Computed values

PBEsol ΔSCF on r²SCAN+rVV10 geometries gives a Cl atom (bonded to 2 Al of the surface) of the adsorbed product of the step TiCl4 → TiCl3* + Cl* on bare AlN(10-10) surface (adsorbed at a surface density of 1.08 × 10¹⁴ per cm²) (remark: its lab check passed, but had no case like this; the product may have lower forms) a core-level Cl 2p3/2 binding energy (from the vacuum level of the adsorbate-free surface, calibrated to one measured line) of 203.63 eV. HSE06 ΔSCF on r²SCAN+rVV10 geometries gives a Cl atom (in Cl3Si; bonded to Si, and to Hf of the surface) of reacted SiCl4 (split into Cl3Si (on Hf and O) and Cl (on Hf)) on surface-fluorinated monoclinic HfO2(001) bearing 7.6 bridging fluorine atoms per square nanometer (adsorbed at a surface density of 0.95 × 10¹⁴ per cm²) (remark: its lab check passed, but had no case like this; one of several forms of this termination; the surface is metastable, as it has a lower form; other products may be lower) a core-level Cl 2p3/2 binding energy (from the vacuum level of the adsorbate-free surface, calibrated to one measured line) of 205.86 eV. PBEsol ΔSCF on r²SCAN+rVV10 geometries predicts that a Cl atom (bonded to Si, and to W of the surface; one of 4 alike) of intact adsorbed Si2Cl6 on clean (110) surface of tungsten (adsorbed at a surface density of 0.88 × 10¹⁴ per cm²) (remark: its lab check passed, but had no case like this; at best metastable, as a reacted form is lower) has a core-level Cl 2p3/2 binding energy (from the Fermi level, calibrated to one measured line) of 200.40 eV. PBEsol ΔSCF on r²SCAN+rVV10 geometries predicts that a Cl atom (bonded to 2 Cu of the surface) of the adsorbed product of the step MoO2Cl2 → MoO2Cl* + Cl* on bare Cu(110) (coverage 0.93 per nm²) (remark: its lab check passed, but had no case like this; not fully relaxed in its magnetic state; the product may have lower forms) has a core-level Cl 2p3/2 binding energy (from the Fermi level, calibrated to one measured line) of 198.12 eV. HSE06 ΔSCF on r²SCAN+rVV10 geometries predicts that a Cl atom (bonded to Si, and to Ti of the surface; accepting an H bond from O; one of 2 alike) of intact adsorbed Si(nPr)Cl3 on hydroxylated anatase TiO2(001), with 4.7 terminal OH per nm² (coverage 0.78 per nm²) (remark: its lab check passed, but had no case like this; the real surface's full reconstruction is left out) has a core-level Cl 2p3/2 binding energy (from the vacuum level of the adsorbate-free surface, calibrated to one measured line) of 204.51 eV. HSE06 ΔSCF on r²SCAN+rVV10 geometries gives a Cl atom (bonded to Hf; one of 4 alike) of intact adsorbed HfCl4 on Ge(100)-(2×1), with one H on each dimer atom (coverage 0.78 per nm²) (remark: its lab check passed, but had no case like this) a core-level Cl 2p3/2 binding energy (from the vacuum level of the adsorbate-free surface, calibrated to one measured line) of 204.29 eV. PBEsol ΔSCF on r²SCAN+rVV10 geometries predicts that a surface Cl atom (bonded to Si of the adsorbate; 3.6 Å above the adsorbate-free surface's top heavy atom) beside reacted Si2H6 (split into ClH3Si (with Cl from the slab, with no bond to the surface) and SiH3 (on Ge)) on Si0.5Ge0.5(100)-(2×1), with one Cl on each dimer atom (coverage 0.82 per nm²) (remark: its lab check passed, but had no case like this; one random arrangement of the alloy; other products may be lower) has a core-level Cl 2p3/2 binding energy (from the vacuum level of the adsorbate-free surface, calibrated to one measured line) of 205.18 eV. HSE06 ΔSCF on r²SCAN+rVV10 geometries predicts that a Cl atom (bonded to Ta; one of 5 alike) of intact adsorbed TaCl5 on bare GaAs(110) surface (adsorbed at a surface density of 0.74 × 10¹⁴ per cm²) (remark: its lab check passed, but had no case like this; less sure, as electrons probably drifted into a level that the hole pulls down) has a core-level Cl 2p3/2 binding energy (from the vacuum level of the adsorbate-free surface, calibrated to one measured line) of 204.07 eV. HSE06 ΔSCF on r²SCAN+rVV10 geometries gives a Cl atom (in Cl5W; bonded to W, and to Al of the surface; Cl-W 2.53 Å, Cl-surface Al 2.29 Å) of reacted WCl6 (split into Cl5OW (with O from the slab, on Al) and Cl (on Al)) on Al2O3(0001) (α phase, clean surface) (adsorbed at a surface density of 0.73 × 10¹⁴ per cm²) (remark: its lab check passed, but had no case like this; other products may be lower) a core-level Cl 2p3/2 binding energy (from the vacuum level of the adsorbate-free surface, calibrated to one measured line) of 204.84 eV. r²SCAN ΔSCF on r²SCAN+rVV10 geometries gives a Cl atom (in a molecule with no bond to the surface; bonded to Cl) of intact adsorbed Cl2 on β-Si3N4(0001) termination carrying 6.0 NH2 + 6.0 NH per nm² (adsorbed at a surface density of 0.67 × 10¹⁴ per cm²) (remark: its lab check passed, but had no case like this; less sure, as electrons probably drifted into a level that the hole pulls down; a charge-transfer final state, so the main line may lie higher) a core-level Cl 2p3/2 binding energy (from the vacuum level of the adsorbate-free surface, calibrated to one measured line) of 202.33 eV. PBEsol ΔSCF on r²SCAN+rVV10 geometries gives a Cl atom (bonded to W, and to Rh of the surface; one of 2 alike) of intact adsorbed WCl5 on clean (111) surface of rhodium (adsorbed at a surface density of 1.01 × 10¹⁴ per cm²) (remark: its lab check passed, but had no case like this; includes a rearrangement of the slab; may be in another magnetic state; at best metastable, as a reacted form is lower) a core-level Cl 2p3/2 binding energy (from the Fermi level, calibrated to one measured line) of 198.67 eV. PBEsol ΔSCF on r²SCAN+rVV10 geometries gives a Cl atom (in Cl3Nb; bonded to Nb, and to Si of the surface; Cl-Nb 2.54 Å, Cl-surface Si 2.28 Å) of reacted NbCl5 (split into Cl3Nb (on Ni and Si), Cl (on Si) and Cl (on Ni and Si)) on bare NiSi (010) substrate (Pnma axes, b < a, c) (adsorbed at a surface density of 0.89 × 10¹⁴ per cm²) (remark: its lab check passed, but had no case like this; the thin slab distorts; the surface is metastable, as it has a lower form; other products may be lower) a core-level Cl 2p3/2 binding energy (from the Fermi level, calibrated to one measured line) of 198.92 eV. r²SCAN ΔSCF on r²SCAN+rVV10 geometries gives a Cl atom (bonded to Ga of the surface; accepting 3 H bonds from O) of reacted HCl (split into Cl (on Ga) and H (on O)) on hydroxylated β-Ga2O3(010), with 5.8 terminal OH and 5.8 bridging OH per nm² (coverage 0.73 per nm²) (remark: its lab check passed, but had no case like this; other products may be lower) a core-level Cl 2p3/2 binding energy (from the vacuum level of the adsorbate-free surface, calibrated to one measured line) of 203.36 eV. HSE06 ΔSCF on r²SCAN+rVV10 geometries gives a Cl atom (in Cl3Ti; bonded to Ti, and to 2 Zn of the surface) of reacted TiCl4 (split into Cl3Ti (on F, O and Zn) and Cl (on Zn)) on ZnO(10-10) (wurtzite), fluorinated, 11.9 F per square nanometre (adsorbed at a surface density of 0.75 × 10¹⁴ per cm²) (remark: its lab check passed, but had no case like this; the surface is metastable, as it has a lower form; other products may be lower) a core-level Cl 2p3/2 binding energy (from the vacuum level of the adsorbate-free surface, calibrated to one measured line) of 206.18 eV. RPBE ΔSCF on r²SCAN+rVV10 geometries gives a Cl atom (in ClH2Si; bonded to Si) of the adsorbed product of the step SiH2Cl2 → SiH2Cl* + Cl* on bare Ta(110) (coverage 0.81 per nm²) (remark: its lab check passed, but had no case like this; the product may have lower forms) a core-level Cl 2p3/2 binding energy (from the Fermi level, calibrated to one measured line) of 199.18 eV. RPBE ΔSCF on r²SCAN+rVV10 geometries predicts that a Cl atom (in a molecule with no bond to the surface; bonded to Si; one of 6 alike) of intact adsorbed Si2Cl6 on bare Ir(111) (coverage 0.98 per nm²) (remark: its lab check passed, but had no case like this; at best metastable, as a reacted form is lower) has a core-level Cl 2p3/2 binding energy (from the Fermi level, calibrated to one measured line) of 199.80 eV. RPBE ΔSCF on r²SCAN+rVV10 geometries gives a Cl atom (bonded to W, and to 2 Co of the surface; one of 3 alike) of intact adsorbed WCl5 on clean (0001) surface of cobalt (adsorbed at a surface density of 1.19 × 10¹⁴ per cm²) (remark: its lab check passed, but had no case like this) a core-level Cl 2p3/2 binding energy (from the Fermi level, calibrated to one measured line) of 199.06 eV. HSE06 ΔSCF on r²SCAN+rVV10 geometries predicts that a Cl atom (in ClH2Si; bonded to Si, and to Zr of the surface) of the adsorbed product of the step O-H* + SiH2Cl2 → O-SiH2Cl* + HCl on hydroxylated m-ZrO2(-111) at a bridging OH coverage of 4.5 nm⁻² (adsorbed at a surface density of 0.75 × 10¹⁴ per cm²) (remark: its lab check passed, but had no case like this; the product may have lower forms) has a core-level Cl 2p3/2 binding energy (from the vacuum level of the adsorbate-free surface, calibrated to one measured line) of 203.36 eV. HSE06 ΔSCF on r²SCAN+rVV10 geometries predicts that a Cl atom (bonded to Al) of intact adsorbed AlCl3 on α-quartz SiO2(10-10) bearing 7.6 vicinal Si-OH per nm² (adsorbed at a surface density of 0.76 × 10¹⁴ per cm²) (remark: its lab check passed, but had no case like this) has a core-level Cl 2p3/2 binding energy (from the vacuum level of the adsorbate-free surface, calibrated to one measured line) of 204.75 eV. PBEsol ΔSCF on r²SCAN+rVV10 geometries gives a Cl atom (in Cl2Hf; bonded to Hf, and to 2 Ti of the surface; one of 2 alike) of reacted HfCl4 (split into Cl2Hf (on Ti) and 2 × Cl (on Ti)) on clean (0001) surface of titanium (adsorbed at a surface density of 0.84 × 10¹⁴ per cm²) (remark: its lab check passed, but had no case like this; other products may be lower) a core-level Cl 2p3/2 binding energy (from the Fermi level, calibrated to one measured line) of 199.77 eV. PBEsol ΔSCF on r²SCAN+rVV10 geometries gives a Cl atom (bonded to Al; accepting 2 H bonds from O) of intact adsorbed AlMe2Cl on a-Si2N2O with 1.7 NH2/nm², 3.4 OH/nm² and 3.4 NH/nm² (adsorbed at a surface density of 0.85 × 10¹⁴ per cm²) (remark: its lab check passed, but had no case like this; one small patch, and a learned potential made the glass; the surface is metastable, as it has a lower form) a core-level Cl 2p3/2 binding energy (from the vacuum level of the adsorbate-free surface, calibrated to one measured line) of 203.96 eV. PBEsol ΔSCF on HSE06 geometries predicts that an added Cl atom (bonded to 1 Zn at 2.43 Å and 2 In at 2.72 to 2.75 Å; 2.5 Å into the amorphous InGaZnO4 from the interface) at an O vacancy with added Cl (charge +1; 2.5 Å into the amorphous InGaZnO4 from the interface) in a stack of a-SiO2/a-InGaZnO4 stack (remark: atoms' shifts narrowly missed their lab check; one small model of the interface; includes a wider rearrangement of the stack) has a core-level Cl 2p3/2 binding energy (from the valence band maximum of amorphous InGaZnO4, calibrated to one measured line) of 197.80 eV. PBEsol ΔSCF on r²SCAN+rVV10 geometries predicts that a Cl atom (bonded to Si of the surface) of reacted BCl3 (split into BCl2 (on Si) and Cl (on Si)) on unpassivated Si(111) surface in the 2×2 adatom–rest-atom structure (adsorbed at a surface density of 0.65 × 10¹⁴ per cm²) (remark: its lab check passed, but had no case like this; the real surface's full reconstruction is left out; other products may be lower) has a core-level Cl 2p3/2 binding energy (from the vacuum level of the adsorbate-free surface, calibrated to one measured line) of 203.99 eV. r²SCAN ΔSCF on r²SCAN+rVV10 geometries gives a Cl atom (bonded to W) of intact adsorbed WCl5 on bare TiN(100) surface (adsorbed at a surface density of 0.86 × 10¹⁴ per cm²) (remark: its lab check passed, but had no case like this; a charge-transfer final state, so the main line may lie higher; may include a change of magnetic state) a core-level Cl 2p3/2 binding energy (from the Fermi level, calibrated to one measured line) of 197.67 eV. HSE06 ΔSCF on r²SCAN+rVV10 geometries predicts that a Cl atom (in ClH2Si; bonded to Si, and to Si of the surface) of reacted SiH2Cl2 (split into ClH2Si (on C and Si) and Cl (on Si)) on bare 4H-SiC(11-20) (coverage 0.93 per nm²) (remark: its lab check passed, but had no case like this; other products may be lower) has a core-level Cl 2p3/2 binding energy (from the vacuum level of the adsorbate-free surface, calibrated to one measured line) of 206.03 eV. RPBE ΔSCF on r²SCAN+rVV10 geometries gives a Cl atom (in Cl2Ge; bonded to Ge, and to Ta of the surface; one of 2 alike) of reacted GeCl4 (split into Cl2Ge (on Ta) and 2 × Cl (on Ta)) on bare cubic TaN(100), distorted (coverage 0.65 per nm²) (remark: its lab check passed, but had no case like this; the thin slab distorts; the surface is metastable, as it has a lower form; the slab is probably too thin, so it may be 0.4 eV off; other products may be lower) a core-level Cl 2p3/2 binding energy (from the Fermi level, calibrated to one measured line) of 198.92 eV. r²SCAN ΔSCF on r²SCAN+rVV10 geometries predicts that a Cl atom (bonded to P; one of 3 alike) of intact adsorbed PCl3 on Ru(0001), with a quarter layer of O in hcp hollows (2×2) (coverage 0.99 per nm²) (remark: its lab check passed, but had no case like this; at best metastable, as a reacted form is lower) has a core-level Cl 2p3/2 binding energy (from the Fermi level, calibrated to one measured line) of 199.06 eV. HSE06 ΔSCF on r²SCAN+rVV10 geometries predicts that a Cl atom (in Cl5Si2; bonded to Si; accepting an H bond from O) of the adsorbed product of the step O-H* + Si2Cl6 → O-Si(SiCl3)Cl2* + HCl (SiCl3 = trichlorosilyl) on hydroxylated (111) surface of bixbyite-type In2O3 with a bridging OH coverage of 3.4 nm⁻² (adsorbed at a surface density of 0.56 × 10¹⁴ per cm²) (remark: its lab check passed, but had no case like this; the product may have lower forms) has a core-level Cl 2p3/2 binding energy (from the vacuum level of the adsorbate-free surface, calibrated to one measured line) of 202.59 eV. PBEsol ΔSCF on r²SCAN+rVV10 geometries predicts that a Cl atom (in ClH2Si; bonded to Si, and to La of the surface) of reacted SiH2Cl2 (split into ClH2Si (on La and O) and Cl (on La)) on La2O3(0001) (hexagonal phase, clean surface) (adsorbed at a surface density of 0.83 × 10¹⁴ per cm²) (remark: its lab check passed, but had no case like this; other products may be lower; a little less sure, as it converged slowly) has a core-level Cl 2p3/2 binding energy (from the vacuum level of the adsorbate-free surface, calibrated to one measured line) of 204.31 eV. r²SCAN ΔSCF on r²SCAN+rVV10 geometries predicts that a Cl atom (in Cl4Ta; bonded to Ta; one of 2 alike) of the adsorbed product of the step TaCl5 → TaCl4* + Cl* on clean (111) surface of aluminum (adsorbed at a surface density of 0.91 × 10¹⁴ per cm²) (remark: its lab check passed, but had no case like this; the product may have lower forms) has a core-level Cl 2p3/2 binding energy (from the Fermi level, calibrated to one measured line) of 198.43 eV. HSE06 ΔSCF on r²SCAN+rVV10 geometries predicts that a Cl atom (bonded to Ga of the surface; accepting an H bond from N) of reacted SiMe3Cl (split into C3H9FSi (with F from the slab, with no bond to the surface) and Cl (on Ga)) on GaN(10-10), with one F on each top Ga and one H on each top N (adsorbed at a surface density of 1.01 × 10¹⁴ per cm²) (remark: its lab check passed, but had no case like this; other products may be lower) has a core-level Cl 2p3/2 binding energy (from the vacuum level of the adsorbate-free surface, calibrated to one measured line) of 205.06 eV. r²SCAN ΔSCF on r²SCAN+rVV10 geometries predicts that a Cl atom (bonded to In of the surface) of the adsorbed product of the step MoO2Cl2 → MoO2Cl* + Cl* on bare InAs(110) surface (adsorbed at a surface density of 0.64 × 10¹⁴ per cm²) (remark: its lab check passed, but had no case like this; the product may have lower forms) has a core-level Cl 2p3/2 binding energy (from the vacuum level of the adsorbate-free surface, calibrated to one measured line) of 202.46 eV.